Calculated properties

| compound | symmetry | system | method | remark | result |
|---|---|---|---|---|---|
| Li2BeI4 | I-42m | - | r2SCAN+rVV10 | - | modulus of elasticity in shear 6 GPa; tensile modulus 15 GPa |
| Sr(N3)2 | Fddd | - | HSE06 | - | calculated band gap 4.96 eV |
| ScMgIn | P-62m | - | r2SCAN+rVV10 | - | ρ_calc 4.51 g/cc; E_hull (compound itself excluded from the hull) 23 meV/atom; cohesive energy 3.26 eV per atom; D(EF) 0.17 per eV per atom |
| patronite VS4 | C2/c | - | Boltzmann equation in r2SCAN+rVV10 | without scattering by spins | max/min LTC anisotropy at 300 K (DFT-r2SCAN + BTE) 17.44; lattice contribution to the thermal conductivity along the least conducting axis at 300 K, calculated by solving the BTE with the r²SCAN functional 1.04 W m-1 K-1; r2SCAN BTE lattice thermal conductivity at 300 K, averaged over x, y and z 6.75 W m-1 K-1; direction-averaged lattice thermal conductivity κL for 20 nm grains at 300 K from dispersion-corrected r2SCAN 2.72 W m-1 K-1 |
| HoFeC2 | Amm2 | - | r²SCAN | 4f levels left out | calculated band gap 0.00 eV |
| MnSc2O4 | Fd-3m | - | r2SCAN+U, Reuss's bound at 300 K | - | Reuss-averaged bulk modulus at 300 K from r2SCAN with a Hubbard U correction 152.3 GPa |
| La3SbO | Pm-3m | (111)-oriented surface | r2SCAN+rVV10 | - | work function 3.19 eV |
| KAlSb4 | Pnma | - | strained cells' stresses (r2SCAN+rVV10) | - | AMSET input longitudinal modulus 50 GPa |
| Y9U5O28 | P-1 | (02-1) surface | r²SCAN | - | surface formation energy 0.83 J/m² |
| La4BiSe3 | Pmmm | - | Eliashberg theory (on r2SCAN's linear response, with PBEsol's spin-orbit correction) | - | λ⟨ω²⟩ (r2SCAN, with any SOC correction) 59 meV²; electron-phonon-coupling-weighted log-average phonon energy 10.5 meV |
| Ca2AlNbO6 | P2_1/c | - | r²SCAN | - | calculated band gap 4.03 eV |
| Sr14Sn3As12 | R3 | - | r2SCAN+rVV10 | - | magnetic moment per atom 0.00 Bohr magnetons per atom |